Compound	Space group	Functional	Result
orthorhombic AlZn2AuBa	Imm2, orthorhombic	r2SCAN	NN Zn–Zn separation 2.59 Å; nearest-neighbour Au–Al distance 2.62 Å; nearest-neighbour Ba–Zn distance 3.48 Å
triclinic C6H15BaO13P3	P-1, triclinic	r2SCAN+rVV10	nearest-neighbour H–O distance 0.97 Å; nearest-neighbour H–C distance 1.08 Å; NN C–C separation 1.39 Å; nearest-neighbour P–O distance 1.48 Å; nearest-neighbour Ba–O distance 2.63 Å
orthorhombic Sn4SrSe5	Immm, orthorhombic	r2SCAN+rVV10	nearest-neighbour Sn–Se distance 3.00 Å; nearest-neighbour Sr–Se distance 3.02 Å
Y3MgIn2	Cmmm	r2SCAN	nearest-neighbour Y–In distance 3.17 Å; nearest-neighbour Y–Mg distance 3.25 Å
tetragonal Mo4VNb	P4/mmm, tetragonal	r2SCAN	nearest-neighbour V–Mo distance 2.70 Å; NN Mo–Mo separation 2.71 Å; nearest-neighbour Nb–Mo distance 2.77 Å
triclinic FeP4O12	P-1, triclinic	r2SCAN+U	nearest-neighbour P–O distance 1.49 Å; nearest-neighbour Fe–O distance 1.97 Å
monoclinic C8H14O5	P2_1, monoclinic	r2SCAN+rVV10	nearest-neighbour H–O distance 0.97 Å; nearest-neighbour C–H distance 1.08 Å; nearest-neighbour C–O distance 1.39 Å
monoclinic ZnPt3	C2/m, monoclinic	r2SCAN	nearest-neighbour Pt–Zn distance 2.68 Å; NN Pt–Pt separation 2.74 Å
tetragonal AlGa2Hf	I4/mmm, tetragonal	r2SCAN	NN Ga–Ga separation 2.76 Å; nearest-neighbour Hf–Al distance 2.76 Å
monoclinic Al3Ga7	C2/m, monoclinic	r2SCAN	nearest-neighbour Ga–Al distance 2.79 Å; NN Ga–Ga separation 2.80 Å
trigonal Zn2EuP2	P-3m1, trigonal	r2SCAN	nearest-neighbour Zn–P distance 2.44 Å; nearest-neighbour Eu–P distance 2.99 Å
CaPd2Au3	P6/mmm	r2SCAN	NN Au–Au separation 2.73 Å; nearest-neighbour Pd–Au distance 2.77 Å; nearest-neighbour Ca–Pd distance 3.15 Å